At the r2SCAN level, a Zn atom (bonded to 4 O; 2.61 Å from the defect) at interstitial H (charge -1; as H on metal; nearest metals Zn at 1.6 Å, Zn at 2.6 Å, Ga at 2.7 Å, Zn at 3.1 Å and In at 3.1 Å) in low-density amorphous InGaZnO₄ (5.24 g/cm³) (remark: such values missed their lab check; a learned potential made the glass; usually not the lowest form at this charge; the sign means little, as η is near 1) shows a C_Q (e²qQ/h) of ⁶⁷Zn of 17.3 MHz and an EFG tensor asymmetry of 0.92.